Compound & Symmetry & System & measured & Functional & Remark & Result \\
\hline
MoSi2-type Hf$_2$Cu & I4/mmm, No. 139 & Mn$_\text{Hf}$, 1/18 substitution & - & PBE & - & a-axis lattice constant 3.158 Å; lattice constant c 11.14 Å; average distance from the impurity site to the 12 nearest atoms 2.977 Å; lattice volume change on a per-atom basis -1.482 % \\
InAl$_5$N$_6$ & Cm, No. 8 & B$_\text{Al}$ (site 4 of 5), 1/10 substitution & - & HSE06@PBE & - & calculated largest eigenvalue gap in the neighborhood of the Fermi level 3.790 eV; calculated E$_{LUMO}$ − E$_{HOMO}$ 3.790 eV \\
MgZnO2 & Pmc21 & (010) surface, 11.4 Å film & - & PBE & - & mean nearest-neighbor separation 1.940 Å; extent of the slab's atomic coordinates along the surface normal 9.354 Å; minimum atomic pair distance r$_{min}$ 1.856 Å \\
InAs & - & slab model of the (110) surface, thickness ≈ 9 Å, P substituted for the outermost As & - & HSE06@PBE & - & calculated band gap E$_g$ 1.4 eV \\
α-Ga$_2$O$_3$(0001) surface & - & thickness t = 6.7 Å & Ga2O3 (C2/m): electron affinity 4 eV (approximate) & revPBE & - & electron affinity 3.8 eV \\
CoRhAl$_6$ & P$\bar{6}$m2, No. 187 & Sn$_\text{Al}$ (next to 3 Rh), 1/24 substitution & - & PBE & - & electronic DOS in a window of about ±0.4 eV centered on the Fermi energy 0.275 states/eV per atom \\
Li$_6$La$_2$C$_2$SeS & Cm, No. 8 & - & - & PBE & - & Li$_3$LaCS–Li$_3$LaCSe mixing energy (P3m1 endmembers as reference) 2.756 meV atom⁻¹ \\
HfTi$_7$Si$_8$ & Pm, No. 6 & - & - & PBEsol & - & electronic DOS in a window of about ±0.4 eV centered on the Fermi energy 0.388 states/eV per atom \\
ZrN & P6$_3$/mmc, No. 194 & Nb$_\text{Zr}$, 1/18 substitution & - & r2SCAN & - & substitution energy E$_{sub}$ 1.4 eV \\
K$_3$Na$_2$Cl$_5$(100) surface & Immm, No. 71 & thickness t = 8.3 Å & - & PBEsol & - & calculated band gap E$_g$ 4.3 eV \\
Ga$_7$As$_4$Sb$_3$ & R3, No. 146 & - & - & r²SCAN+SOC & - & C$_{44}$ 36.79 GPa; Voigt-Reuss-Hill Poisson ratio ν$_{VRH}$ 0.232; hardness (Vickers, empirical estimate) 6.216 GPa; speed of sound (longitudinal, polycrystalline) 4.663 km s⁻¹; speed of sound (shear waves, polycrystal) 2.754 km s⁻¹; Debye characteristic temperature from elastic data 309.9 K \\
PdCoO$_2$ delafossite & - & - & - & PBE & doubtful & electronic DOS in a window of about ±0.2 eV centered on the Fermi energy 0.151 states/eV per atom \\
Al$_2$NP(11$\bar{2}$0) surface & P3m1, No. 156 & thickness t = 3.5 Å & - & PW91 & - & electron affinity 3.0 eV \\
Hf$_2$SnSiO$_8$ & Pm, No. 6 & - & - & PBEsol & - & atomic volume 11 Å3/atom \\
hcp La & P63/mmc & - & La (α hcp, P63/mmc): density 6.174 g/cm³ (293 K, X-ray) & PBE & - & a-axis lattice constant 3.787 Å; lattice constant c 6.068 Å; mass density 6.122 g/cm³; mean nearest-neighbor separation 3.740 Å; minimum atomic pair distance r$_{min}$ 3.740 Å \\
Ge3Si3N8 & P31c & neutral Si vacancy, 28-atom cell & - & r2SCAN & - & net μ$_{spin}$ per cell 4 μB \\
AgCu$_2$Sn(001) surface & Cmcm, No. 63 & thickness t = 11.0 Å & - & PET-OMAD-S (machine-learned potential) & - & surface formation energy 0.9 J m⁻² \\
MnGaAlSe$_4$ & R3m, No. 160 & two-dimensional (2D) nanosheet, number of layers: 1 & - & PBE+D3(BJ) & - & cleaving energy 0.4 J m⁻² \\
CdMg$_3$S$_3$Te & P3m1, No. 156 & V$_\text{Te}^{0}$, calculated in a cell of 32 atoms & - & r2SCAN & - & mean radial displacement of the defect's first coordination shell (positive outward) -0.090 Å; largest displacement magnitude among host-lattice atoms 0.948 Å \\
AlTaO$_4$ & I4$_1$md, No. 109 & - & - & PBE & - & calculated largest eigenvalue gap in the neighborhood of the Fermi level 2.620 eV; calculated E$_{LUMO}$ − E$_{HOMO}$ 2.620 eV \\
MnCoPdNi(110) surface & Pmm2, No. 25 & thickness t = 8.5 Å & - & WC & - & electronic DOS in a window of about ±0.2 eV centered on the Fermi energy 0.980 states/eV per atom; spin polarisation in the vicinity of the Fermi level -46.96 %; largest single-site spin moment (m$_{max}$) 3.638 μB \\
SC16 GaAs & - & Sn$_\text{As}$, 1/16 substitution & - & LDA & - & a-axis lattice constant 6.914 Å; average distance from the impurity site to the 4 nearest atoms 2.591 Å; lattice volume change on a per-atom basis 1.042 % \\
InGaSTe & - & two-dimensional (2D) nanosheet & - & HSE06 & doubtful & VBM depth below vacuum 4.9 eV \\
W$_{12}$PS$_{11}$Se$_{12}$ & - & two-dimensional (2D) nanosheet & - & HSE06 & doubtful & VBM depth below vacuum 5.5 eV \\
Mg3FeB8 & Cmmm & - & - & PBE & - & electronic DOS in a window of about ±0.4 eV centered on the Fermi energy 0.311 states/eV per atom; spin polarisation in the vicinity of the Fermi level -3.95 %; largest single-site spin moment (m$_{max}$) 1.481 μB \\
diamond cubic Si(001) surface & - & H-capped slab of thickness 13.6 Å & - & LDA & - & surface energy referenced to the bulk and molecular H$_2$ 0.167 J m⁻² \\
Sc$_2$GeHfO$_7$(010) surface & Cm, No. 8 & thickness t = 13.2 Å & - & MACE-MPA-0 (machine-learned potential) & - & surface formation energy 1.1 J m⁻² \\
t-Se & - & Se$_\text{i}^{0}$, 27-atom supercell, elemental reference states & - & PBEsol & doubtful & ΔE$_f$ 2.0 eV \\
BaSrHfTiO6 & F-43m & - & - & PW91 & - & average electron effective mass 0.64 m0 \\
LaMo$_6$S$_8$ & R$\bar{3}$, No. 148 & - & a = 9.12, c = 11.48 Å (rhombohedral, hexagonal axes) & r2SCAN & - & a-axis lattice constant 9.201 Å; lattice constant c 11.55 Å \\
Y$_2$TiNiO$_6$ & P2$_1$/c, No. 14 & - & - & r²SCAN+rVV10 & - & magnetization M 0.2 Bohr magnetons per atom \\
NaMgF$_3$(100) surface & Pnma, No. 62 & thickness t = 11.0 Å & - & PBEsol & - & electron affinity 2.2 eV \\